optB88-vdW run on PdPtHfAl (No. 216) finished: electronic DOS in a window of about ±0.2 eV centered on the Fermi energy = 0.547 states/eV per atom, average Fermi velocity = 5.013 10⁵ m/s
PBEsol run on In2CdGeO6 (No. 148) finished: V/N = 12 Å³ per atom
r2SCAN+rVV10 run on HfSSe (C2/m) finished: density = 6.522 g cm⁻³, avg. NN distance rNN = 2.585 Å, a-axis length = 12.63 Å, cell parameter along the b axis = 3.690 Å, c = 6.390 Å, conventional-cell β = 98.25 °
vdW-DF2 run on PtPd2ReO6 (No. 65) finished: electronic DOS in a window of about ±0.2 eV centered on the Fermi energy = 0.729 states/eV per atom
HSE06 run on NaGeO6I (P312) finished: CBM effective mass = 0.52 m₀
PBEsol run on CuAsS (P-3m1), -0.8% biaxial strain in the (10-10) plane finished: minimum optical phonon frequency ω_min at the Γ point (imaginary modes negative) = 50.78 cm^-1
SOGGA11 run on Cd2HgZnSe4 (Cm) finished: hole effective mass (harmonic mean over directions) = 0.322 m₀
r2SCAN run on ScYSbAsO8 (No. 119) finished: V/N = 13 Å³ per atom
r2SCAN run on Ru2Ni (C2/c) finished: ρ(300 K) = 28 μΩ-cm
PET-OMat-S (machine-learned potential) run on Be2MgS3 (No. 9) finished: E_form = -1.1 eV per atom
rVV10 run on Bi2Ag3Rb2Fr (No. 166) finished: V/N = 37 Å³ per atom
LDA run on ordered Sn0.5Ge1.5C (No. 156), -1.6% biaxial strain in the (0001) plane finished: electronic DOS in a window of about ±0.2 eV centered on the Fermi energy = 0.166 states/eV per atom